Task: estimate the MS1 result for Cd₃Hg₂Se₅ [I4̄m2, tetragonal] (+2% uniaxial deformation along [100]).
Answer: energy relative to the unstrained structure 1.236 meV/atom and uniaxial stress (+ tensile, − compressive) 0.882 GPa

Q: What does LDA give for BeO [P42/mnm] (+1.5% uniaxial strain along [100])?
A: The energy relative to the unstrained structure is 1.267 meV/atom and the uniaxial stress (+ tensile, − compressive) is 4.180 GPa.

Task: estimate the r2SCAN result for Mg₂C₃ [C2/m, monoclinic] (+3.6% uniaxial deformation along [001]).
Answer: energy relative to the unstrained structure 3.420 meV/atom and uniaxial stress (+ tensile, − compressive) 2.838 GPa

Q: What does MEAM (force field) give for 3C-SiC [F-43m] (+4.5% biaxial strain in the (111) plane)?
A: The energy relative to the unstrained structure is 55.62 meV/atom and the half-trace of the in-plane stress tensor (compression negative) is 18.18 GPa.

Q: What does r2SCAN give for NiAs-type SnCu [P6₃/mmc, hexagonal] (-2.4% biaxial strain parallel to (101̄0)) (remark: doubtful)?
A: The energy relative to the unstrained structure is 8.566 meV/atom.

Q: What does rev-vdW-DF2 give for CaV₂O₆ [C2/m, monoclinic] (+1% uniaxial deformation along [001], cell otherwise fixed)?
A: The energy relative to the unstrained structure is 0.420 meV/atom and the uniaxial stress (+ tensile, − compressive) is 0.771 GPa.

Q: What does MACE-MPA-0 (machine-learned potential) give for WN [Pm3̄m, cubic] (+1% biaxial strain parallel to (001))?
A: The energy relative to the unstrained structure is 3.995 meV/atom and the half-trace of the in-plane stress tensor (compression negative) is 5.364 GPa.

Task: estimate the MACE-MPA-0 (machine-learned potential) result for In₃AlO₆ [P6̄m2, hexagonal] (+1.6% uniaxial deformation along [112̄0]).
Answer: energy relative to the unstrained structure 1.370 meV/atom and uniaxial stress (+ tensile, − compressive) 2.147 GPa

Task: estimate the r2SCAN result for Na₂CuAs [Cmcm, orthorhombic] (-2% uniaxial deformation along [001]).
Answer: energy relative to the unstrained structure 1.425 meV/atom and uniaxial stress (+ tensile, − compressive) -1.127 GPa

Task: estimate the MEAM (force field) result for V₄Ni [C2/m, monoclinic] (+3% biaxial strain parallel to (001)).
Answer: energy relative to the unstrained structure 21.34 meV/atom and half-trace of the in-plane stress tensor (compression negative) 8.524 GPa

Task: estimate the r²SCAN+D3(BJ)-ATM result for Rb2Li2ThO4 [C2/m] (+0.75% biaxial strain in the (010) plane).
Answer: energy relative to the unstrained structure 0.749 meV/atom and half-trace of the in-plane stress tensor (compression negative) 0.986 GPa

Task: estimate the r2SCAN result for BeTe [F-43m] (+0.75% shear strain between [110] and [001]).
Answer: energy relative to the unstrained structure 0.207 meV/atom and τ 0.390 GPa

Q: What does PBEsol give for Ir₄P₄Te₃S [R3, rhombohedral] (-3% biaxial strain parallel to (0001))?
A: The energy relative to the unstrained structure is 31.89 meV/atom and the half-trace of the in-plane stress tensor (compression negative) is -10.19 GPa.

Task: estimate the optB86b-vdW result for TeSe2 [C2] (-1.6% uniaxial strain along [010]) (remark: doubtful: it relaxed to a cell whose proportions differ from the given one's by over 8%).
Answer: energy relative to the unstrained structure 0.676 meV/atom and uniaxial stress (+ tensile, − compressive) -0.459 GPa

Task: estimate the optB88-vdW result for tetragonal scheelite BiVO4 [I41/a] (-1.5% biaxial strain in the (110) plane).
Answer: energy relative to the unstrained structure 3.636 meV/atom and half-trace of the in-plane stress tensor (compression negative) -2.991 GPa

Q: What does r2SCAN give for Sc₂InN₃ [P3̄m1, trigonal] (-2.4% biaxial strain parallel to (0001))?
A: The energy relative to the unstrained structure is 21.96 meV/atom and the half-trace of the in-plane stress tensor (compression negative) is -12.45 GPa.

Q: What does LDA give for CdHgS₂ [P3m1, trigonal] (+2.4% biaxial strain parallel to (0001))?
A: The energy relative to the unstrained structure is 8.352 meV/atom and the half-trace of the in-plane stress tensor (compression negative) is 2.391 GPa.

Task: estimate the PET-OMat-S (machine-learned potential) result for Ag₂CdGeS₄ [I4̄2m, tetragonal] (-1% uniaxial deformation along [100]).
Answer: energy relative to the unstrained structure 0.203 meV/atom and uniaxial stress (+ tensile, − compressive) -0.279 GPa

Task: estimate the r2SCAN result for LaYO₃ [P3m1, trigonal] (-1.5% biaxial strain parallel to (0001)).
Answer: energy relative to the unstrained structure 5.957 meV/atom and half-trace of the in-plane stress tensor (compression negative) -4.170 GPa

Task: estimate the r²SCAN-L result for InAl₂N₃ [P3m1, trigonal] (-2% uniaxial deformation along [0001]).
Answer: energy relative to the unstrained structure 5.546 meV/atom and uniaxial stress (+ tensile, − compressive) -7.128 GPa

Q: What does PET-MAD-S 1.6 (machine-learned potential) give for Ag2ZnSiO4 [Pc] (-3% biaxial strain in the (001) plane)?
A: The energy relative to the unstrained structure is 6.472 meV/atom and the half-trace of the in-plane stress tensor (compression negative) is -2.591 GPa.

Q: What does rVV10 give for W₂S₃Te [P3m1, trigonal] (+1% uniaxial deformation along [112̄0])?
A: The energy relative to the unstrained structure is 1.154 meV/atom and the uniaxial stress (+ tensile, − compressive) is 1.794 GPa.

Task: estimate the HSE06 result for Fe₄HfSi₃ [P4/mmm, tetragonal] (biaxially strained by -3% in the (001) plane, cell otherwise fixed).
Answer: energy relative to the unstrained structure 43.20 meV/atom and half-trace of the in-plane stress tensor (compression negative) -22.08 GPa

Task: estimate the vdW-DF-C09 result for NaCuHgSnSe₄ [I4̄, tetragonal] (+1.2% biaxial strain parallel to (110)).
Answer: energy relative to the unstrained structure 1.625 meV/atom and half-trace of the in-plane stress tensor (compression negative) 0.799 GPa